Simulation summary

Cu (Fm3̄m, No. 225), substitutional-interstitial Zr-C pair (Zr on the Cu site), supercell of 108 sites, pair distance 4.10 Å, 1 shared host neighbour, C with 6 neighbouring Cu
functional: r²SCAN
remark: not checked against measurements
binding energy of the complex (positive if association is favoured): -0.011 eV